Computed values

revPBE predicts that Th3P4-type N₄Zr₃ has a formation energy of -1.32 eV per atom.

LDA predicts that LaRh in Cmcm has a formation energy of -0.68 eV per atom. In the lab, LaRh (Cmcm) shows a formation enthalpy of -113 kJ/mol, or -0.584 eV/atom (298 K, high temperature calorimetry).

optB88-vdW gives As₂Mn₂Sr in P3̄m1 a formation energy of -0.62 eV per atom.

BEEF-vdW gives LaTe₃ in Cmcm a formation energy of -1.06 eV per atom.

PBE+D3 predicts that L12 IrMn₃ in Pm3̄m has a formation energy of -0.20 eV per atom.

r2SCAN0 gives CsO₁₂Se₂Ta₃ in P3̄m1 a formation energy of -2.33 eV per atom.

PBE predicts that Tl4Nb2S11 in P-1 has a formation energy of -0.57 eV per atom.

RPA predicts that Mg2Cu in Fddd (on the r2SCAN structure) has a formation energy of -0.10 eV per atom. In experiments on it, the formation enthalpy is -29.5 kJ/mol (orthorhombic, 298 K).

PBEsol predicts that ErBiW2O9 in Pnma has a formation energy of -2.38 eV per atom.

r2SCAN+rVV10 predicts that RbAuI3 in C2/m has a formation energy of -0.75 eV per atom.

PET-OMATPES (a learned potential that was trained on r2SCAN), at its own relaxed structure and not DFT's gives B2 NiTi in Pm3̄m a formation energy of -0.33 eV per atom. Experiment gives it a formation enthalpy of -67 kJ/mol (B2).

PBE predicts that Pb2VO2(SeO3)2Cl in P21 has a formation energy of -1.34 eV per atom.